crystal & space group & theory & formation energy [eV/atom] \\
\hline
CrCoGe & P63/mmc & r²SCAN & -0.1 \\
HgH2S & C2/m & r²SCAN+rVV10 & -0.1 \\
ScFeNiP2 & I-4m2 & r²SCAN & -0.9 \\
Fr2KRhF6 & Fm-3m & r²SCAN & -2.6 \\
Cs2PmUSe4 & P2/m & r²SCAN+rVV10 & -1.8 \\
Ba3PdBi2 & Pnma & r²SCAN+rVV10 & -1.1 \\
LiV2O2(BO3) & P21/c & r²SCAN+U & -2.6 \\
La2HfSe5 & Pnma & r²SCAN & -2.1 \\
CsKS & Pnma & r²SCAN+rVV10 & -1.3 \\
HfNiAuAl & P-3m1 & r²SCAN & -0.6 \\
BaNi2S3 & Cmcm & r²SCAN & -1.1 \\
ordered Mg0.5Zn0.5Pt & Cmmm & r²SCAN & -0.8 \\
SrTi3Bi4 & Fmmm & r²SCAN+rVV10 & -0.5 \\
Rb2SiTe2S & P-1 & r²SCAN+rVV10 & -1.0 \\
FrRbSe2 & P-62m & r²SCAN+rVV10 & -1.1 \\
TlHfH2Cl8 & C2/m & r²SCAN+rVV10 & -1.3 \\
LiAg2CuCl6 & P1 & r²SCAN & -0.9 \\
V2CrIr5 & Pbam & r²SCAN & -0.5 \\
CoTiTe2 & Cmce & r²SCAN+rVV10 & -0.6 \\
Gd3YAl4O12 & Pm & r²SCAN & -3.6 \\
ZnNb4Se8 & P63/mmc & r²SCAN & -1.0 \\
MgPdIn & I4mm & r²SCAN & -0.5 \\
LaIrAl2 & R-3m & r²SCAN & -0.8 \\
Li2AuVO2 & P-3m1 & r²SCAN & -1.8 \\